DFT results

PtAl2 (Fm-3m), dissolved La, rich limits set by the pure elements or spontaneous vacancies, ignoring other compounds | PBEsol on r2SCAN geometries (remark: the same calculation in r2SCAN missed its lab check; may not be converged with the cell's size; this route is in doubt) | activation energy for Al-vacancy-mediated diffusion at equilibrium under Pt-rich conditions, referenced to the most stable site 1.13 eV | Al-rich equilibrium activation enthalpy of diffusion via V_Al, with its most stable site as the zero of energy 3.02 eV
RuAl (Pm-3m), dissolved Os, rich limits set by the pure elements or spontaneous vacancies, ignoring other compounds | optB86b-vdW on r2SCAN geometries (remark: the same calculation in r2SCAN missed its lab check; this route is in doubt) | activation energy for Al-vacancy-mediated diffusion at equilibrium under Ru-rich conditions, referenced to the most stable site 6.29 eV | Al-rich equilibrium activation enthalpy of diffusion via V_Al, with its most stable site as the zero of energy 10.07 eV